Calculated properties

HSE06 gives Al4As4SZn (space group #160) a crystal density of 3.742 g/cc, a mean nearest-neighbour distance of 2.408 Å, a unit cell dimension a of 3.994 Å, a unit cell dimension c of 48.68 Å and a mean bond length between the S site and its 4 nearest neighbours of 2.412 Å.

HSE06+D3 gives BiInTe3 (space group #160) a crystal density of 7.136 g/cc, a mean nearest-neighbour distance of 2.988 Å, a unit cell dimension a of 4.309 Å, a unit cell dimension c of 30.68 Å and a mean bond length between the In site and its 6 nearest neighbours of 3.005 Å.

PBEsol gives Fe2SiZn (space group #123) a crystal density of 7.765 g/cc, a mean nearest-neighbour distance of 2.386 Å, a unit cell dimension a of 2.764 Å, a unit cell dimension c of 5.741 Å and a mean bond length between the Zn site and its 14 nearest neighbours of 2.635 Å.

HSE06 predicts that ClF6Rb (space group #166) has a crystal density of 2.890 g/cc, a mean nearest-neighbour distance of 1.945 Å, a unit cell dimension a of 5.562 Å, a unit cell dimension c of 15.11 Å and a mean bond length between the Rb site and its 12 nearest neighbours of 3.161 Å.

HSE06 predicts that niobia (Nb2O5) (space group #12) (remark: doubtful: a label or description may not fit the structure that was computed) has a crystal density of 3.573 g/cc, a shortest bond length from Nb to its first coordination sphere of 1.805 Å and a longest Nb–X distance (X = first-shell neighbor) of 2.121 Å. Experimentally, Nb2O5 (phase not stated) has a density of 4.47 g/cm³ (given as specific gravity).

PBEsol gives O8SiSrTaV (space group #143) a crystal density of 4.750 g/cc, a mean nearest-neighbour distance of 1.804 Å, a unit cell dimension a of 5.427 Å, a unit cell dimension c of 6.518 Å and a mean bond length between the Ta site and its 4 nearest neighbours of 1.823 Å.

r2SCAN predicts that Ga5In2P7 (space group #160) has a crystal density of 4.335 g/cc, a mean nearest-neighbour distance of 2.389 Å, a unit cell dimension a of 3.942 Å, a unit cell dimension c of 67.91 Å and a mean bond length between the P site and its 4 nearest neighbours of 2.419 Å.

PBEsol predicts that AsCaInS (space group #160) has a crystal density of 3.675 g/cc, a mean nearest-neighbour distance of 2.612 Å, a unit cell dimension a of 4.346 Å, a unit cell dimension c of 21.70 Å and a mean bond length between the Ca site and its 4 nearest neighbours of 2.729 Å.

PBEsol gives Ag4In3Ni (space group #10) a crystal density of 9.674 g/cc, a mean nearest-neighbour distance of 2.752 Å, a unit cell dimension a of 4.510 Å, a lattice parameter b of 3.532 Å, a unit cell dimension c of 9.046 Å and a conventional unit cell angle β of 96.15 degrees.

r2SCAN+D3(BJ) predicts that CrCl6 (space group P-31m) has a crystal density of 2.866 g/cc, a mean nearest-neighbour distance of 2.258 Å, a unit cell dimension c of 5.047 Å and a mean bond length between the Cr site and its 6 nearest neighbours of 2.258 Å.

r2SCAN predicts that Ga5N3Sb2 (space group R3m) has a crystal density of 6.169 g/cc, a mean nearest-neighbour distance of 2.206 Å, a unit cell dimension a of 3.170 Å, a unit cell dimension c of 58.83 Å and a mean bond length between the Sb site and its 4 nearest neighbours of 3.071 Å.

PBEsol predicts that ordered Mg0.5Hg0.5S0.25Se0.75 (space group #156) has a crystal density of 5.594 g/cc, a mean nearest-neighbour distance of 2.552 Å, a unit cell dimension a of 4.245 Å, a unit cell dimension c of 13.67 Å and a mean bond length between the Mg site and its 4 nearest neighbours of 2.558 Å.

r2SCAN predicts that GeIn2S (space group #8) has a crystal density of 4.917 g/cc and a mean nearest-neighbour distance of 2.609 Å.

r2SCAN gives Cs6TaNbS8 (space group P-43m) a crystal density of 3.654 g/cc, a mean nearest-neighbour distance of 2.724 Å, a unit cell dimension a of 8.451 Å and a mean radius of the first coordination shell around the sulfur site of 2.287 Å.

HSE06+D3 gives C5H7I2N5 (space group Pnma) a crystal density of 2.504 g/cc, a mean nearest-neighbour distance of 1.248 Å, a unit cell dimension a of 13.83 Å, a lattice parameter b of 7.136 Å, a unit cell dimension c of 10.51 Å and a mean radius of the first coordination shell around the iodine site of 2.431 Å.

PBEsol gives HfNW2 (space group #129) a crystal density of 17.00 g/cc, a mean nearest-neighbour distance of 2.314 Å, a unit cell dimension a of 3.170 Å, a unit cell dimension c of 10.89 Å and a mean radius of the first coordination shell around the tungsten site of 2.663 Å.